Calculated properties

1. CdEuSn (P6₃mc, no. 186): HSE06 spin polarization near E_F 35.88 %, max. atomic spin moment m_s 6.990 Bohr magnetons
2. LuTlS2 (R-3m), (11-20) surface, 7.7 Å film: PBEsol surface formation energy 0.70 J m⁻²